DFT results

Formula	Symmetry	System	Theory	Formation enthalpy [eV per atom]
CNb<sub>2</sub>SiV	Cmcm	-	r²SCAN	-0.7
CuGaGe<sub>2</sub>P<sub>4</sub>	P-42c	-	r²SCAN	-0.2
AsNaSnTe	P3m1	-	r²SCAN	-0.3
AsNiSiZr	P4/nmm	-	r²SCAN	-0.8
In<sub>3</sub>Mg	I4/mmm	-	r²SCAN	-0.1
BTa	Pnma	-	GGA-PBEsol	-0.9
GaCrF6	R-3	-	r2SCAN+U	-3.0
AgS<sub>2</sub>Ta	P6<sub>3</sub>/mmc	-	r²SCAN	-0.9
Rb₃AlCl₆	Fm3̄m	-	r2SCAN+rVV10	-2.1
Ti2B2N	R-3m	-	r²SCAN	-1.4
AgLiMg<sub>2</sub>	Fm-3m	-	r²SCAN	-0.2
skutterudite Co<sub>2</sub>Ge<sub>3</sub>Se<sub>3</sub>	-	-	r2SCAN+rVV10	-0.3
B<sub>4</sub>Cs<sub>2</sub>O<sub>7</sub>	P-1	-	r2SCAN+rVV10	-2.6
CdGeS<sub>4</sub>Zn	I-4	-	HSE	-0.7
TiNb8C8	P-31m	-	r²SCAN	-0.7
ordered PbZr<sub>0.5</sub>Ti<sub>0.5</sub>O<sub>3</sub>	Cm	-	r2SCAN+rVV10	-2.7
Na<sub>3</sub>TbTl<sub>4</sub>	Im-3m	-	r²SCAN	-0.3
As<sub>2</sub>P<sub>2</sub>Ru	P2<sub>1</sub>/c	-	r2SCAN+rVV10	-0.4
ordered PbBr<sub>0.5</sub>Cl<sub>1.5</sub>	R3m	-	r2SCAN+rVV10	-1.3
Li<sub>2</sub>O<sub>12</sub>RbRe<sub>3</sub>	P2<sub>1</sub>3	nonmagnetic calculation	r²SCAN	-2.0
GeSrZn	P6<sub>3</sub>/mmc	-	r²SCAN	-0.6
Bi<sub>2</sub>PdPt<sub>2</sub>Te<sub>2</sub>	R3m	-	r2SCAN+rVV10	-0.3
As<sub>2</sub>Li<sub>4</sub>Sr	R-3m	-	r²SCAN	-1.0
NaTlO2	R-3m	-	HSE	-1.0
Tl4BaV2O8	P42/mnm	-	r2SCAN+rVV10	-2.1
C<sub>6</sub>IrSiSr<sub>2</sub>	P-6m2	-	r²SCAN	-0.3
B<sub>2</sub>F<sub>2</sub>O<sub>3</sub>Pb	P31m	-	r2SCAN+rVV10	-2.6
Ca<sub>3</sub>Cl<sub>3</sub>P	Pm-3m	-	r2SCAN+rVV10	-2.4
BiBr<sub>2</sub>I	Pnma	-	r2SCAN+D3	-0.7
Na2BaUOS4	P4/mmm	-	r²SCAN	-1.9
H<sub>2</sub>NaPS<sub>4</sub>	Fdd2	-	r2SCAN+rVV10	-0.5
Br<sub>3</sub>SbZn<sub>3</sub>	Pmm2	-	r2SCAN+rVV10	-0.6